Calculated properties

r²SCAN predicts that MgAu4Al (C2/m) has a states at the Fermi level of 0.27 per eV per atom.